Calculations on the (11-26) surface of Mg2Al6B2C5 in R-3c with r2SCAN yield a specific surface energy of 1.71 J/m2.
Calculations on Os₄GeSi₃(101) in P2₁ with r2SCAN (remark: may be polar) yield a specific surface energy of 2.24 J/m2.
With r2SCAN+rVV10, we obtain for Rb₄NaVWO₄F₈(001) in Cm (remark: may be polar) a specific surface energy of 0.49 J/m2.
Calculations on Rb₃W₂Si₂N₈(112) in P4̄m2 with r2SCAN yield a specific surface energy of 1.03 J/m2.
With r2SCAN+U+rVV10, we obtain for Ni(NO₃)₂(101̄0) in P3₂21 a specific surface energy of 0.21 J/m2.
Calculations on HfTi₂Mo₃C₆(011̄2) in R3m with r2SCAN yield a specific surface energy of 2.74 J/m2.
Calculations on the (10-12) surface of K2Br in P63/mmc with r2SCAN+rVV10 yield a specific surface energy of 0.20 J/m2.
With r2SCAN, we obtain for Ca₃SbN(211) in Pm3̄m a specific surface energy of 1.07 J/m2.
With r2SCAN, we obtain for Y₂Mn₂O₇(110) in Fd3̄m (remark: may be polar) a specific surface energy of 1.57 J/m2.
Calculations on BaPtSn₂(010) in Cmcm with r2SCAN yield a specific surface energy of 0.50 J/m2.
Calculations on Gd₈MnGa₇O₂₄(102̄) in P2₁/c with r2SCAN yield a specific surface energy of 1.34 J/m2.
With r2SCAN, we obtain for K₁₆B₈O₂₁(1̄11) in P1 a specific surface energy of 0.41 J/m2.
With r2SCAN, we obtain for ScWC₂(101̄4) in P6₃/mmc a specific surface energy of 2.26 J/m2.
With r2SCAN, we obtain for Nd₂O₃(101̄4) in R3̄c a specific surface energy of 1.18 J/m2.
Calculations on Al₂GeC(202̄1) in P6₃/mmc with r2SCAN yield a specific surface energy of 1.12 J/m2.
Calculations on Zr₃Ni₄Sn₃(001) in I4̄m2 (non-spin-polarized) with r2SCAN yield a specific surface energy of 1.74 J/m2.